Calculated properties

compound; space group; case; method; remark; result
aluminum nitride; -; P_N defect, M_tot = 0 μ_B at q = +4, M_tot = 1 μ_B at q = +3; r2SCAN; "it has rearranged away from the named sites; the same atoms are lower as another defect; an unsure charge correction; one charge would lose its carrier to a band; such values missed their lab check"; Franck–Condon relaxation energy in charge state +3 after a vertical transition from charge state +4 2.64 eV
hydroxylated monoclinic HfO2(-111), with 2.3 terminal OH and 2.3 bridging OH per nm²; -; "band of the rock of CH3 bonded to C (mixed with the twist of CH2 bonded to C and S; rock of CH2 bonded to C and S; one mode per cell) at the reacting site after the step OH* + EtSH → SEt* + H2O, 1.3 nm² cell"; r2SCAN+rVV10; "such values missed their lab check in r2SCAN+rVV10; the product may have lower forms"; "ω_harm 1044 cm-1; harmonic frequency with H replaced by D 790 cm-1"
amorphous Si₃N₄ with areal densities of 4.3 × 10¹⁴ NH₂/cm² and 4.3 × 10¹⁴ NH/cm²; -; "C atom (in C11H20O2; bonded to 2 C and O) of reacted 2,2,6,6-tetramethyl-3,5-heptanedione (enol) (inserted into a surface Si-N bond), adsorption density 0.43 nm⁻²"; r2SCAN ΔSCF on r2SCAN+rVV10 geometries; "not checked against measurements; one small patch, and a learned potential made the glass; the surface is metastable, as it has a lower form; other products may be lower"; "core-level C 1s binding-energy shift (relative to C bonded to O and 2 C in gaseous Hthd, 1.32, 1.37 and 1.51 Å from its heavy neighbours) -2.07 eV; initial-state part of the C 1s shift (relative to C bonded to O and 2 C in gaseous Hthd, 1.32, 1.37 and 1.51 Å from its heavy neighbours) -1.20 eV; final-state (screening) part of the C 1s shift (relative to C bonded to O and 2 C in gaseous Hthd, 1.32, 1.37 and 1.51 Å from its heavy neighbours) -0.87 eV"
gaseous GeF(hmds); -; name: (bis(trimethylsilyl)amido)fluorogermanium; binary-encounter-Bethe (BEB) theory on G0W0 levels//ωB97X-D3(BJ); not checked against measurements; "electron collisional ionisation rate coefficient in a Maxwellian plasma with kT_e = 2 eV 7e-16 m³/s; electron collisional ionisation rate coefficient in a Maxwellian plasma with kT_e = 3 eV 6.1e-15 m³/s; electron collisional ionisation rate coefficient in a Maxwellian plasma with kT_e = 5 eV 4.2e-14 m³/s; electron collisional ionisation rate coefficient in a Maxwellian plasma with kT_e = 10 eV 2.2e-13 m³/s"
intermediate formed when PtF₆ undergoes gas-phase ligand exchange with SiCl₄ to yield PtClF₅ and SiCl₃F; -; triplet, whose only reacting bonds are the old Pt-F and the new Si-F; ωB97M-V//ωB97X-D3(BJ); "not checked against measurements; strong spin-orbit coupling is left out"; ΔH_298 with respect to the isolated reactants -103.0 kJ/mol
N on O's site with added H near the interface of amorphous Al2O3 on β-Ga2O3(-201); -; 3.3 Å into the β-Ga2O3 from interface 1; HSE06; "one site in one model; the passivant doesn't stay bonded at the defect; includes a wider rearrangement of the stack; an unsure charge correction; this method missed its lab check"; "ε(+6/+5) − E_VBM(β-Ga₂O₃) 0.34 eV; ε(+5/+3) − E_VBM(β-Ga₂O₃) 1.13 eV"
amorphous indium gallium zinc oxide with an atomic ratio of In:Ga:Zn = 1:1:2; -; "Zn atom (bonded to 4 O; 3.60 Å from the defect) at an O vacancy (charge +2; the missing O was bonded to 1 Ga and 3 Zn; nearest metals Zn at 2.1 Å, Zn at 2.3 Å, Ga at 2.9 Å, Zn at 2.9 Å and Zn at 3.4 Å)"; r2SCAN; "such values missed their lab check; a learned potential made the glass"; "⁶⁷Zn quadrupolar coupling constant C_Q 24.5 MHz; asymmetry ηQ of the quadrupole coupling tensor 0.08"
cubic Y2O3; Ia-3; F on O's site next to Hf on Y's site, charge -1, spin 1/2, on the Y site with 6 O at a mean 2.28 Å, about C1 symmetry, nucleus: Y with 5 O at 2.22 to 2.36 Å and 1 F at 2.32 Å, with the most spin; DD-PBE0 on HSE06 geometries; -; N↑ − N↓ in the atom's Voronoi cell 0.203 electrons
Si₂₈B₆P₄O₇₅ glass (a borophosphosilicate with Si, B and P in the atomic proportions 14:3:2); -; reaction B-O + H2S → B-SH + H-O of one molecule with one B-O bond, for cleavage of one typical 1.38 Å bond between the B under attack (bound to 3 O) and the departing O (bound to 1 B and 1 P, bond angle 142°); r2SCAN on r2SCAN+rVV10 geometries; "barely checked against measurements; the glass is a bond-switching model; probably about 0.2 eV too low, to judge by coupled cluster on molecules"; "relative TS energy ΔETS (w.r.t. the gas-phase reactant and guest-free glass) 2.13 eV; activation barrier ΔE‡ referenced to the molecule's most stable precursor state at the bond 1.94 eV"
α-cristobalite SiO2(101) with 4.9 single silanols per nm²; -; "band of the O-H stretch of hydrogen-bonded OH bonded to Si (the higher in wavenumber of 2 such; one mode per cell) at the reacting site after the step O-H* + Mo(NMe2)4 → O-Mo(NMe2)3* + HNMe2, 1.6 nm² cell"; r2SCAN+rVV10; "not checked against measurements; the product may have lower forms"; IR band intensity per simulation cell (electric field along the surface normal) 14 km/mol
HZO; Pc, no. 7; Sr_Hf-F_O, ferroelectric orthorhombic phase with alternating (001) planes of Hf and Zr, q = 0, S = 1/2, at the O site neighboring 2 Hf and 1 Zr at 2.11 Å on average, near-C1 symmetry; HSE06; "this charge is never the stable one; the defect's images may have set the spin's place"; "N↑ − N↓ summed over all F atoms 0.00 electrons; N↑ − N↓ summed over all Hf atoms -0.03 electrons; N↑ − N↓ summed over all O atoms 1.03 electrons; N↑ − N↓ summed over all Sr atoms 0.01 electrons; N↑ − N↓ summed over all Zr atoms -0.01 electrons"
hafnium at the coincidence-lattice interface of molybdenum (110) with the oxygen-terminated (0001) face of α-quartz SiO₂; -; areal solute density 1/1.19 nm⁻², commensurate 17:6 surface cells, θ = 4.7°, ε(SiO₂) = -0.9%, -4.3%; PBEsol; "the same calculation in r2SCAN missed its lab check; an idealized interface, with no sites tried inside the SiO2; the partner has distorted; the conductor would break within itself first; the fracture surfaces are metastable; the bare oxygen-rich face may have a lower form"; Rice-Wang strengthening energy per solute atom (positive = strengthening, negative = embrittling), solute remaining on the Mo surface 0.70 eV
gallium nitride; -; V_Ga-Fe_Ga, M_tot = 5 μ_B at q = -1, M_tot = 6 μ_B at q = -2; DD-r2SCAN + one-dimensional multiphonon theory with HSE06 coupling; "may be a broken-symmetry spin state; the spin is unsure; the carrier's state changes on the way, so the curve is extrapolated; from an extrapolated curve; such values missed their lab check badly, and real capture can be far faster"; direct non-radiative multiphonon capture cross-section for electrons at 300 K, defect initially in charge state -1 6.1e-23 cm²
amorphous In-Ga-Zn oxide (In:Ga:Zn = 5:1:6); -; O atom (bonded to 1 In and 3 Zn at 1.94 to 2.13 Å), defect-free, quenched sample 7; r2SCAN with semicore states; "such values missed their lab check; a learned potential made the glass"; ¹⁷O quadrupole coupling constant (C_Q) -1.22 MHz
Sc-Al compound ScAl; Pm3̄m, no. 221; Ca_Al defect; optB86b-vdW on r2SCAN geometries; not checked against measurements; Ca impurity formation energy, referenced to bulk Ca and bulk Al 2.03 eV
(CH₃)₃CNH₂* → CH₃C(CH₂)(CH₃)NH₂* + H* on Co(0001); -; -; rev-vdW-DF2; not checked against measurements; reaction energy relative to isolated adsorbed species, without coadsorbate interactions 0.10 eV
formation of 2 OH* from H₂O₂* on Rh(111) at a precoverage of 3.0 PF₃ nm⁻²; -; in-plane cell area 1.01 nm²; RPBE//rev-vdW-DF2; not checked against measurements; reaction energy relative to isolated adsorbed species, without coadsorbate interactions -2.35 eV
gaseous Mo(allyl)(CO)2; -; name: (allyl)dicarbonylmolybdenum; binary-encounter-Bethe (BEB) theory on G0W0 levels//ωB97X-D3(BJ); "not checked against measurements; a ground state's spin is unsure"; "electron collisional ionisation rate coefficient in a Maxwellian plasma with kT_e = 2 eV 1.5e-15 m³/s; electron collisional ionisation rate coefficient in a Maxwellian plasma with kT_e = 3 eV 8.1e-15 m³/s; electron collisional ionisation rate coefficient in a Maxwellian plasma with kT_e = 5 eV 3.9e-14 m³/s; electron collisional ionisation rate coefficient in a Maxwellian plasma with kT_e = 10 eV 1.7e-13 m³/s"
reaction SiHC(CH3)(NCH3)2* → Me-amd* + SiH* on Ni(111); -; Me-amd: N,N'-dimethylacetamidinate; optB88-vdW//rev-vdW-DF2; not checked against measurements; reaction energy relative to isolated adsorbed species, without coadsorbate interactions -1.58 eV
Ni at the coincidence interface of Rh(111) with N-terminated wurtzite AlN(000-1); -; one solute atom per 0.75 nm², matched at 4:3 surface cells, rotated by 30°, AlN strained by -0.1% and -0.1%; r2SCAN; "not checked against measurements; an idealized interface, with no sites tried inside the AlN; includes a transfer of charge that parted faces wouldn't have"; free-surface segregation energy of a substitutional solute in bulk rhodium, segregated to the AlN fracture surface (negative if bound) -1.23 eV
zirconium; P6₃/mmc, no. 194; lithium impurity atoms dissolved; optB86b-vdW on r2SCAN geometries; the same calculation in r2SCAN missed its lab check on differences between solutes; activation energy for vacancy-mediated diffusion at equilibrium, referenced to the most stable site 2.65 eV
4H-silicon carbide; -; Cl_C-As_Si, 4H, q = -1, point group C1 (approximately Cs); r2SCAN; -; "smallest bond length r(Cl–Si) at the defect centre 2.129 Å; total spin magnetic moment 1 Bohr magnetons"
second intermediate in the aqueous cleavage of the Si-F bond of Si(SiH3)3-F (a cluster model of silicon after a halogen's etch) by water; -; "4 further explicit waters, in pure water, associative path; at this point: adduct"; ωB97M-V/SMD//B3LYP-D4; -; "Wiberg bond order (WBO) of the silicon–fluorine bond to the leaving group 0.27; IAO partial charge of the central Si 0.56 e; IAO partial charge of the leaving fluorine atom -0.67 e; Si-O WBO (newly formed bond) 0.53"
amorphous-phase InGaZnO₄; -; reaction Ga-O + NH3 → Ga-NH2 + H-O of one molecule with one Ga-O bond, one bond selected for low product energy, r = 1.85 Å, CN(attacked Ga) = 5 O, CN(leaving O) = 1 Ga + 2 In, angles to the bond at the leaving atom 97° and 150°; transition-state theory on r2SCAN+rVV10; "not checked against measurements; a learned potential made the glass; other bonds change too; includes the molecule's move from another atom, where it may react more easily; the attacked bond doesn't fully break; no tunnelling or back reaction"; "log10 of the pre-exponential factor in s⁻¹ at 25 °C, including the zero-point contribution 14.9; log10 of the pre-exponential factor in s⁻¹ at 400 °C, including the zero-point contribution 13.9; log10 of the pre-exponential factor in s⁻¹ at 900 °C, including the zero-point contribution 13.6"